{"compound": "rocksalt ZrN", "method": "r2SCAN+D3(BJ)-ATM", "D(E) averaged from about 0.4 eV below to about 0.4 eV above EF [states/eV per atom]": 0.319}
{"compound": "MgSbSe2I", "space_group": "C2/m, no. 12", "system": "(100) slab, 6.6 Å film", "method": "r2SCAN meta-GGA", "E_surf [J/m²]": 0.20}
{"compound": "BiCu4Au8", "space_group": "C2/m, no. 12", "method": "r2SCAN meta-GGA", "D(E) averaged from about 0.4 eV below to about 0.4 eV above EF [states/eV per atom]": 0.349}
{"compound": "Fe2P2O7", "space_group": "C2/m, no. 12", "system": "antimony at the phosphorus position, 1 in 6", "method": "r2SCAN meta-GGA", "remark": "doubtful: the run may have ended in a false, metastable or unconverged electronic or spin state", "calculated largest energy gap near the Fermi level [eV]": 0.753, "calculated energy separation between the highest filled and lowest empty states [eV]": 0.316}
{"compound": "HgCd4S3Se2", "space_group": "R3m, no. 160", "system": "(010) slab, 8.4 Å film", "method": "HSE12s", "calculated band gap [eV]": 2.28}
{"compound": "CrB-type YSi", "space_group": "Cmcm", "system": "(001) surface, 17.1 Å film", "method": "r2SCAN+D3(BJ)-ATM", "E_surf [J/m²]": 1.39}
{"compound": "Pt2HfMgSr", "space_group": "I-4m2, no. 119", "system": "(100) slab, 4.3 Å film", "method": "TM", "remark": "doubtful", "D(E) averaged from about 0.2 eV below to about 0.2 eV above EF [states/eV per atom]": 0.920}
{"compound": "rhombohedral FeBiO3", "space_group": "R3c, no. 161", "system": "antimony at the iron position, 1 in 8", "method": "r2SCAN+rVV10", "total magnetic moment per cell [μB]": 3, "maximum local spin moment [μB]": 3.882}